K₂P₂O₅F₂ [No. 15] was studied in r2SCAN+rVV10, where its density equals 2.61 g/cm³, its energy above competing phases equals 2 meV/atom and its cohesive energy equals 4.89 eV/atom.